Calculated properties

Bi3AsO6 (C2/c) by r2SCAN => ΔH_f -1.28 eV/atom